DFT (r2SCAN) predicts that a Ni dopant on a Cu site in HfPt6Cu [P4/mmm] (1 out of 4) has a lattice constant a of 3.947 Å, a lattice constant c of 7.834 Å, a mean distance from the doped site to its 12 nearest neighbours of 2.757 Å and a change in volume per atom of -0.026 %. DFT (r2SCAN) predicts that Sn substituting for In in LiInPb2O6 [R3] (1 in 4) has a lattice constant a of 5.519 Å, a lattice constant c of 14.69 Å, a mean distance from the doped site to its 6 nearest neighbours of 2.085 Å and a change in volume per atom of 0.851 %. DFT (r2SCAN) gives an O dopant on a F site in yttrium selenide fluoride [P4/nmm] (1 out of 16) a lattice constant a of 3.874 Å, a lattice constant c of 7.060 Å, a mean distance from the doped site to its 8 nearest neighbours of 2.549 Å and a change in volume per atom of -0.269 %. DFT (r2SCAN) gives a Sb dopant on a B site in magnesium boronitride [P63/mmc] (1 out of 6) a lattice constant a of 3.571 Å, a lattice constant c of 16.19 Å, a mean distance from the doped site to its 2 nearest neighbours of 1.957 Å and a change in volume per atom of 3.123 %. DFT (r2SCAN) gives a Cd dopant on a Zn site (next to 3 Pt and 5 Zn) in Ca3Pt4Zn7 [P-1] (1 out of 14) a lattice constant a of 4.305 Å, a lattice constant b of 8.129 Å, a lattice constant c of 8.338 Å, a mean distance from the doped site to its 8 nearest neighbours of 2.825 Å and a change in volume per atom of 1.372 %. DFT (r2SCAN) gives a Si dopant on an In site in LiCd2InTe4 [I-42m] (1 out of 4) a lattice constant a of 6.542 Å, a lattice constant c of 12.73 Å, a mean distance from the doped site to its 4 nearest neighbours of 2.678 Å and a change in volume per atom of -0.894 %. DFT (r2SCAN) gives a Hg dopant on an Au site in PdAuAgCu [P4mm] (1 out of 8) a lattice constant a of 2.908 Å, a lattice constant c of 7.282 Å, a mean distance from the doped site to its 12 nearest neighbours of 2.855 Å and a change in volume per atom of 0.562 %. DFT (r2SCAN) gives a Ni dopant on a vanadium site (12-fold site) in V3B2 [P4/mbm] (Ni doping level: 8.33%) a lattice constant a of 5.669 Å, a lattice constant c of 3.000 Å, a mean distance from the doped site to its 12 nearest neighbours of 2.479 Å and a change in volume per atom of -1.332 %. hybrid DFT (HSE06) gives InSnI3 [Cmcm] a lattice constant a of 4.604 Å, a lattice constant b of 15.21 Å and a lattice constant c of 11.77 Å. DFT (r2SCAN) predicts that a Ta dopant on a Li site in lithium niobite [P63/mmc] (1 out of 8) has a lattice constant a of 2.933 Å, a lattice constant c of 10.42 Å, a mean distance from the doped site to its 6 nearest neighbours of 2.155 Å and a change in volume per atom of 1.927 %. DFT (PBEsol) predicts that a Fe dopant on a Co site in V2CrCo [P4/mmm] (1 out of 8) has a lattice constant a of 2.871 Å, a lattice constant c of 5.669 Å, a mean distance from the doped site to its 8 nearest neighbours of 2.484 Å and a change in volume per atom of -0.127 %. DFT (r2SCAN) predicts that a Cl dopant on a Se site in BaLaCuS2Se [Cmcm] (1 out of 6) has a lattice constant a of 4.179 Å, a lattice constant b of 13.91 Å, a lattice constant c of 11.07 Å, a mean distance from the doped site to its 2 nearest neighbours of 3.029 Å and a change in volume per atom of 0.083 %. DFT (r2SCAN) predicts that a Hf dopant on a Fe site in rhombohedral bismuth iron oxide (1 out of 6) has a lattice constant a of 5.646 Å, a lattice constant c of 13.96 Å, a mean distance from the doped site to its 6 nearest neighbours of 2.081 Å and a change in volume per atom of 3.207 %. DFT (r2SCAN) gives a Nb dopant on a Fe site (8-fold site) in Fe5Si3 [P63/mcm] (1 out of 20) a lattice constant a of 6.765 Å, a lattice constant c of 4.761 Å, a mean distance from the doped site to its 8 nearest neighbours of 2.508 Å and a change in volume per atom of 3.968 %. DFT (r2SCAN) predicts that La2InGe2 [P4/mbm] has a lattice constant a of 7.712 Å and a lattice constant c of 4.455 Å. DFT (r2SCAN) gives a Cu dopant on a Zn site in ScAg2ZnF7 [Imm2] (1 out of 4) a lattice constant a of 7.411 Å, a lattice constant b of 10.62 Å, a lattice constant c of 7.791 Å, a mean distance from the doped site to its 6 nearest neighbours of 2.019 Å and a change in volume per atom of -0.309 %. DFT (r2SCAN) predicts that TaMo3 [P4/mmm] has a lattice constant a of 3.181 Å and a lattice constant c of 12.77 Å. DFT (r2SCAN) gives a Pb dopant on an Ag site in SrMg9Ag2 [P6/mmm] (1 out of 12) a lattice constant a of 9.674 Å, a lattice constant c of 3.529 Å, a mean distance from the doped site to its 9 nearest neighbours of 3.015 Å and a change in volume per atom of 0.795 %. DFT (r2SCAN) gives a Cl dopant on a B site (next to 2 B) in Mo3NiB3 [Cmcm] (1 out of 18) a lattice constant a of 3.191 Å, a lattice constant b of 8.561 Å, a lattice constant c of 10.76 Å, a mean distance from the doped site to its 2 nearest neighbours of 2.223 Å and a change in volume per atom of 2.510 %. DFT (r2SCAN) predicts that discandium trisulfide [C2/c] has a lattice constant a of 6.485 Å, a lattice constant b of 10.96 Å and a lattice constant c of 6.361 Å. DFT (r2SCAN) gives a Zr dopant on a Ti site in TiMo2Al8 [Cm] (1 out of 5) a lattice constant a of 9.267 Å, a lattice constant b of 3.716 Å, a lattice constant c of 9.976 Å, a mean distance from the doped site to its 12 nearest neighbours of 2.862 Å and a change in volume per atom of 0.853 %. DFT (PBEsol) gives Fr2Te3 [Cc] a lattice constant a of 8.350 Å, a lattice constant b of 12.50 Å and a lattice constant c of 8.433 Å. DFT (r2SCAN) predicts that Ge substituting for Si (9-fold site) in Zr5Si3 [Fmmm] (1 in 12) has a lattice constant a of 9.915 Å, a lattice constant b of 9.908 Å, a lattice constant c of 12.49 Å, a mean distance from the doped site to its 9 nearest neighbours of 2.763 Å and a change in volume per atom of 0.336 %. DFT (PBEsol) gives a Zr dopant on a Gd site in gadolinium titanate [Fd-3m] (1 out of 8) a lattice constant a of 10.13 Å, a mean distance from the doped site to its 2 nearest neighbours of 2.058 Å and a change in volume per atom of 0.145 %. DFT (r2SCAN) gives a Ge dopant on a P site (site 2 of 2) in GaAl5N4P2 [Cm] (1 out of 8) a lattice constant a of 17.90 Å, a lattice constant b of 3.319 Å, a lattice constant c of 5.420 Å, a mean distance from the doped site to its 4 nearest neighbours of 2.375 Å and a change in volume per atom of 0.359 %. DFT (r2SCAN) gives Ir2HgO6 [P-31m] a lattice constant a of 5.285 Å and a lattice constant c of 4.723 Å. rev-vdW-DF2 predicts that HfSn2S2Se4 [Cm] has a lattice constant a of 13.98 Å, a lattice constant b of 3.764 Å, a lattice constant c of 8.827 Å, a density of 5.860 g/cm³, a mean distance to the nearest neighbour of 2.645 Å and a β of the conventional cell of 103.8 °. DFT (r2SCAN) predicts that a Sn dopant on an In site (site 1 of 2) in In2AlAs3 [P63mc] (1 out of 16) has a lattice constant a of 4.213 Å, a lattice constant c of 20.84 Å, a mean distance from the doped site to its 4 nearest neighbours of 2.642 Å and a change in volume per atom of 0.605 %. DFT (r2SCAN) predicts that FePd6Al [P4/mmm] has a lattice constant a of 5.462 Å and a lattice constant c of 3.873 Å. DFT (r2SCAN) predicts that Cu3NbS2Te2 [Cmm2] has a lattice constant a of 7.959 Å, a lattice constant b of 8.290 Å and a lattice constant c of 5.693 Å. DFT (r2SCAN) predicts that a Fe dopant on a Cu site in Nb4Cu3 [Cmmm] (1 out of 12) has a lattice constant a of 4.952 Å, a lattice constant b of 8.545 Å, a lattice constant c of 5.008 Å, a mean distance from the doped site to its 4 nearest neighbours of 2.469 Å and a change in volume per atom of -0.410 %. DFT (PBEsol) predicts that an Y dopant on a Sn site in ilmenite cadmium metastannate [R-3] (1 out of 8) has a lattice constant a of 5.521 Å, a lattice constant c of 14.88 Å, a mean distance from the doped site to its 6 nearest neighbours of 2.249 Å and a change in volume per atom of 0.923 %.